Task: estimate the r2SCAN result for LuCoNi (Imma).
Answer: maximum local magnetic moment 1.44 μ_B, volume magnetization μ0M 0.31 T, Fermi-level spin polarization magnitude 48 % and E(lowest non-FM order) − E(FM) 6 meV per magnetic atom

Task: estimate the HSE06+D3 result for NbBrCl (R-3).
Answer: maximum local magnetic moment 0.20 μ_B, volume magnetization μ0M 0.06 T and E(lowest non-FM order) − E(FM) 0.0 meV per magnetic atom

Task: estimate the r2SCAN result for La₄Gd₂O₉ (C2/m).
Answer: maximum local magnetic moment 6.84 μ_B, volume magnetization μ0M 0.00 T and E(lowest non-FM order) − E(FM) -2 meV per magnetic atom

Task: estimate the r2SCAN result for BaThSc₂Si₂ (P4/nmm).
Answer: maximum local magnetic moment 0.15 μ_B, volume magnetization μ0M 0.04 T, Fermi-level spin polarization magnitude 47 % and E(lowest non-FM order) − E(FM) 5.4 meV per magnetic atom